Task: estimate the DFT-r2SCAN result for In substituting for Si (next to 4 Nb, 9 Si and 1 Ti) in TiNb2Si6 [C222] (1 in 24).
Answer: near-Fermi-level density of states (DOS, window half-width ≈ 0.4 eV) 0.274 states/eV per atom

Q: What does DFT-HSE06 give for the point defect Zr_Ta in TaRuPd2 [P4/mmm] (1 in 8)?
A: The near-Fermi-level density of states (DOS, window half-width ≈ 0.4 eV) is 0.504 states/eV per atom.

Q: What does DFT-r2SCAN give for the point defect B_i (q = 0) in Zr4IrGa [I422] (24-atom cell)?
A: The near-Fermi-level density of states (DOS, window half-width ≈ 0.4 eV) is 0.930 states/eV per atom.

Task: estimate the DFT-r2SCAN result for Mn4FePt3 [Pmmm].
Answer: near-Fermi-level density of states (DOS, window half-width ≈ 0.4 eV) 0.422 states/eV per atom, spin polarisation of the electronic states near the Fermi level -3.99 % and maximum spin magnetic moment on a single atom 3.961 μB

Q: What does vdW-DF-C09 give for the point defect V_Au (q = 0) in NbAuAl [P6_3/mmc] (36-atom cell)?
A: The near-Fermi-level density of states (DOS, window half-width ≈ 0.4 eV) is 0.792 states/eV per atom.

Q: What does rev-vdW-DF2 give for the point defect V_Hf (q = 0) (site 3 of 3) in Hf3TaNb3C7 [Cm] (42-atom cell)?
A: The near-Fermi-level density of states (DOS, window half-width ≈ 0.4 eV) is 0.262 states/eV per atom.

Task: estimate the MS-PBEl result for PtNi5Al6 [Cmmm].
Answer: near-Fermi-level density of states (DOS, window half-width ≈ 0.4 eV) 0.425 states/eV per atom

Q: What does DFT-HSE06 give for a neutral Pd-on-Ni antisite in a sheet of TaPdNiTe3 (36-atom cell) (remark: doubtful)?
A: The near-Fermi-level density of states (DOS, window half-width ≈ 0.4 eV) is 0.242 states/eV per atom.